[optB88-vdW] TiNb2As (I-4), (100)-oriented surface, 10.2 Å film: work function = 4.10 eV
[r2SCAN+SOC] Sc6C2Bi3 (I4/mmm): density of states within about 0.4 eV of the Fermi level = 0.347 states/eV per atom
[DFT-r2SCAN] Sc4BBrCl4 (C2/m), (010)-oriented surface, 7.1 Å film: calculated band gap = 0.00 eV
[DFT-r2SCAN] Ga3Al5As8 (Cm), point defect Pb_Al (site 3 of 4), 1 in 20: lattice constant a = 13.95 Å, lattice constant b = 8.064 Å, lattice constant c = 6.985 Å, mean distance from the doped site to its 4 nearest neighbours = 2.745 Å, change in volume per atom = 1.372 %
[PBEsol+DMFT] Fe5GaGe2 (I4/mmm), neutral point defect V_Fe (next to 8 Fe), 32-atom cell: largest lasting moment of a d shell in the paramagnet = 2.304 μB, largest instantaneous moment of a d shell = 2.583 μB
[SOGGA] Cs2TaBr6 (Fm-3m), (110) surface, 15.1 Å film: work function = 3.73 eV
[PET-OMat-S (machine-learned potential)] RbTlI2 (R3m), Cd substituting for Tl, 1 in 7: substitution energy = 1.41 eV
[DFT-r2SCAN] rock salt TaC (Fm-3m), (001)-oriented surface, 8.9 Å film: density of states within about 0.2 eV of the Fermi level = 0.274 states/eV per atom
[DFT-PBEsol] Au9AgIn2 (P4/mmm), neutral point defect Ag_Au (site 3 of 4), 24-atom cell: density of states within about 0.4 eV of the Fermi level = 0.311 states/eV per atom
[DFT-HSE06] La3AuAl3Si2 (P-62m), (10-10) surface, 18.7 Å film: calculated band gap = 0.00 eV
[DFT-PBEsol] Y4CSn2 (I4/mmm), (100) surface, 4.7 Å film: surface energy = 1.09 J/m2
[mBEEF] Ga3AlN3P (P3m1), neutral point defect Al_Ga (site 2 of 6), 48-atom cell: density of states within about 0.4 eV of the Fermi level = 0.039 states/eV per atom
[r2SCAN+D3(BJ)-ATM] RbAlSbH (R3m), neutral point defect V_Rb, 32-atom cell, from the pure elements: formation energy = 2.71 eV
[DFT-PBEsol] IrRhNi2Al4, (11-20)-cut slab, about 8 Å thick ({110} on the underlying cubic axes), with Ga for the outermost Al: mean distance to the nearest neighbour = 2.486 Å, height between the outermost atoms = 6.590 Å, distance from a replaced site to the nearest atom of the rest of the film = 2.542 Å
[DFT-HSE06] LaAlPb2 (P-3m1): calculated band gap = 0.00 eV
[r2SCAN+D3(BJ)] Ag3PTe4 (Pmn2_1), point defect Br_Te (site 3 of 3), 6.25% Br: calculated widest gap near the Fermi level = 0.434 eV, calculated gap between filled and empty levels = 0.000 eV
[PET-OMAD-S (machine-learned potential)] Sc2MoGa5 (I4mm): volume = 16.2 Å³/atom
[r2SCAN+SOC] LaScGa6 (P4/mmm), neutral point defect N_i, 32-atom cell, from the pure elements: formation energy = 0.26 eV
[PET-OMat-S (machine-learned potential)] TiV2Cr (P4/mmm), (110) surface, 8.3 Å film: surface energy = 2.22 J/m2
[DFT-HSE06] Nb4VC2N3 (P3m1), neutral Nb vacancy (site 4 of 4), 40-atom cell: density of states within about 0.4 eV of the Fermi level = 0.294 states/eV per atom
[DFT-HSE06] BaSr4O5 (C2/m), (010)-oriented surface, 5.5 Å film: electron affinity = 1.34 eV
[DFT-PBEsol] CuGeNO (Pmc21): lowest optical phonon at the zone centre (negative if imaginary) = 87.69 cm⁻¹
[r2SCAN+rVV10] Cr3W3Os2S8 (P1) (remark: doubtful: it includes the strain energy of another functional's geometry): formation energy = -0.34 eV/atom
[DFT-PBEsol] RbLiRhF6 (P312): net magnetic moment = 0.11 μB/atom
[DFT-PBEsol] Ti3CN2 (P4/nmm): formation energy = -1.61 eV/atom
[DFT-PBEsol] Rb3LaCl6 (R-3), point defect S_Cl, 1 in 18: calculated widest gap near the Fermi level = 3.218 eV, calculated gap between filled and empty levels = 0.370 eV
[DFT-HSE06] In3Ga2Sn2 (C2/m): calculated band gap = 0.00 eV
[WC] CaRh2Al2 (P4/mbm), (100)-oriented surface, 11.1 Å film: work function = 4.12 eV
[DFT-r2SCAN] In2GaAlSb4 (Pm), neutral point defect V_Sb (site 7 of 8), 32-atom cell, from the pure elements: formation energy = 2.44 eV
[DFT-r2SCAN] SrAg2SbAs (P4/nmm): formation energy = -0.49 eV/atom
[r2SCAN+D3(BJ)-ATM] TaSe2 (P-6m2), Cd substituting for Ta (site 3 of 3), 1 in 12: substitution energy = 3.02 eV
[r2SCAN+rVV10] Mg2Pb5Se7 (P-1), neutral point defect V_Se (site 1 of 4), 28-atom cell, from the pure elements: formation energy = 2.80 eV